DFT results

Q: What does DFT (r2SCAN) give for the Σ29 (520)[001] symmetric tilt grain boundary in diamond-cubic Si (remark: not checked against measurements)?
A: The work of separation is 2.72 J/m².

Task: estimate the optB88-vdW//r2SCAN+rVV10 result for the reaction [C6H17N2Si]* + TiCl4 → Cl* + [C6H17N2Si]TiCl3* at a full inhibitor layer of bis(dimethylamino)dimethylsilane (bound by SiMe2(NMe2)2 → SiC6H17N2* + ½ H2; 1.9 per nm²) on clean Ru(0001) (simulation cell cross-section 1.57 nm²) (remark: not checked against measurements; from a constrained structure, not a true saddle).
Answer: transition-state energy (relative to the separated reactants) -0.56 eV

Q: What does ωB97M(2)//PBE0-D3(BJ) give for the gas-phase reaction NbCl5 + SiH4 → NbHCl4 + SiH3Cl (remark: not checked against measurements)?
A: The reaction enthalpy at 298 K is 23.5 kJ/mol.

Q: What does LAK give for NaSn2As2 (R-3m) (r2SCAN structure) (remark: without dispersion, so weakly bound layers or chains may lie too far apart)?
A: The product ρλ of resistivity and mean free path (constant mean free path, along a) is 30.8 ×10⁻¹⁶ Ω m², the product ρλ of resistivity and mean free path (constant mean free path, along c) is 66.4 ×10⁻¹⁶ Ω m² and the product ρλ of resistivity and mean free path (constant mean free path, from the conductivity's mean over directions) is 37.5 ×10⁻¹⁶ Ω m².

Task: estimate the r2SCAN+rVV10 result for a Cl atom (bonded to 3 Ir of the surface) of reacted InCl3 (split into Cl2In (on Ir) and Cl (on Ir)) on clean Ir(111) (coverage 0.98 × 10¹⁴ cm⁻²) (remark: other products may be lower).
Answer: shortest bond length Cl-Ir (to the surface) 2.48 Å, longest bond length Cl-Ir (to the surface) 2.50 Å and height above the adsorbate-free surface's top heavy atom 1.9 Å

Task: estimate the one-shot HSE06 on r2SCAN+rVV10 orbitals and geometries result for a polar o-phase (Pca21) HfO2 (101) film with 4 layers of metal ions and vacuum on both sides (P ∥ c, OH⁻(ads) on the P+ face and H⁺(ads) on the P− face, 1 of each per 36 Å² cell) (remark: not checked against measurements; sensitive to the arrangement of H; the k-mesh can miss a band edge).
Answer: electron affinity (from the bulk band edge, polarization's positive face) 1.05 eV and electron affinity (from the bulk band edge, polarization's negative face) 1.18 eV

Q: What does DFT (r2SCAN) give for substitutional N at the O site in a-InGaZnO with In:Ga:Zn = 10:1:1 (at an O site with original In–O bond lengths of 2.11, 2.18, 2.20 and 2.44 Å) (remark: a learned potential made the glass; not checked against measurements, and a related check on crystals missed; one site in one model)?
A: The reaction energy of filling the O vacancy (negative if favourable) (from ½N2, charge 0 when empty and -1 when filled, Fermi level at the conduction band minimum) is 1.06 eV and the reaction energy of filling the O vacancy (negative if favourable) (from ½N2, charge +2 when empty and -1 when filled, Fermi level at the conduction band minimum) is 1.97 eV.

Q: What does DFT (r2SCAN) give for Ru substituting for Al at the Σ5 (210)[001] symmetric tilt grain boundary in CsCl-type RuAl (substituting for Al 2.7 Å from the boundary plane, one antisite atom per 1.19 nm²) (remark: not checked against measurements)?
A: The segregation energy from a substitutional site in bulk RuAl (negative if bound) is 0.05 eV.

Q: What does optB88-vdW//rev-vdW-DF2 give for HCOOH(a) → HCO(a) + OH(a) on Rh(111) precovered with 3.0 × 10¹⁴ CH2CHCH2/cm² (cell cross-section 1.01 nm^2) (remark: not checked against measurements)?
A: The reaction energy (each species adsorbed separately) is -0.18 eV.

Q: What does optB88-vdW//rev-vdW-DF2 give for the H2O + I → HI + OH reaction with all species adsorbed on Al/Rh-terminated RhAl(110) (remark: not checked against measurements)?
A: The reaction energy (each species adsorbed separately) is 1.14 eV.

Task: estimate the LAK on r2SCAN geometries result for an O atom (bonded to 2 In and 1 Zn; 3.24 Å from the defect) at an O vacancy holding one H (charge -1; as H on metal; the missing O was bonded to 2 In and 1 Ga; nearest metals In at 1.9 Å, In at 2.5 Å, Ga at 3.1 Å, Ga at 3.7 Å and Ga at 3.8 Å) in non-crystalline InGaZnO4 (remark: such values missed their lab check; a learned potential made the glass; it may ionize in a larger cell; metals trap two of the electrons, and in HSE06 such forms are almost never as stable as charge +1).
Answer: quadrupole coupling C_Q of ¹⁷O 4.41 MHz

Task: estimate the r2SCAN+rVV10 result for one Bi atom on free-standing monolayer 1H-MoS2 with three empty S columns about one ring (remark: this method missed its lab check).
Answer: binding energy (at its deepest site, against the free atom, positive if bound) 4.02 eV, energy relative to the free atom (at the transition state for passing through) -1.80 eV, energy relative to bulk Bi (at its deepest site) -1.48 eV, energy relative to bulk Bi (at the transition state for passing through) 0.75 eV, energy relative to an adatom on the pristine sheet (at its deepest site) -3.70 eV and energy relative to an adatom on the pristine sheet (at the transition state for passing through) -1.48 eV

Q: What does transition-state theory on HSE06-D3(BJ)//r2SCAN+rVV10 give for the reaction O-SiMe3* + Si2Cl6 → O-Si(SiCl3)Cl2* + SiMe3Cl (inhibitor's displacement; following O-H* + SiMe3(NMe2) → O-SiMe3* + HNMe2; the grafted Si is bonded to one O of the surface; SiCl3 = trichlorosilyl) on low-cristobalite SiO2(101) with 4.9 single silanol groups per square nanometre (periodic surface cell, 1.63 nm²) (remark: not checked against measurements)?
A: The log10 of the rate constant of crossing the barrier in s⁻¹ (from the adsorbed state, 100 °C) is -30.6, the log10 of the rate constant of crossing the barrier in s⁻¹ (from the adsorbed state, 200 °C) is -22.0, the log10 of the rate constant of crossing the barrier in s⁻¹ (from the adsorbed state, 300 °C) is -16.4 and the log10 of the rate constant of crossing the barrier in s⁻¹ (from the adsorbed state, 400 °C) is -12.4.

Q: What does PBE0-D3(BJ)//ωB97X-D3(BJ) give for gas-phase dissociative attachment (e + TaCl2(OH) → OH⁻ + TaCl2) (remark: not checked against measurements; a ground state's spin is unsure)?
A: The thermochemical threshold energy at 0 K is 3.67 eV.

Task: estimate the RPBE//rev-vdW-DF2 result for the reaction Sc(CH3CH(CH2)CH3)Cp2* → ScCp2* + CH3CH(CH2)CH3* on Al/Sc-terminated Al3Sc(111) (remark: this method puts whole depositions too far uphill; a pose with a barely broken bond is lower).
Answer: reaction energy (each species adsorbed separately) -0.58 eV

Task: estimate the HISS result for a Ge atom occupying a Ga lattice site complexed with H in an interstitial position in gallium nitride (spin-polarized, total moment 1 μB at charge state +1 and 0 μB at charge state 0, not the lowest-energy structure but a metastable one at charge state 0) (remark: one charge is never the lowest (negative U); the pair isn't bound at some charges; such barriers missed their lab check, and real ones can be far lower).
Answer: classical capture barrier from the configuration-coordinate curves (electron capture at charge +1) 0.01 eV, Marcus capture barrier (electron capture at charge +1) 0.01 eV, classical capture barrier from the configuration-coordinate curves (hole capture at charge 0) 1.38 eV and Marcus capture barrier (hole capture at charge 0) 1.06 eV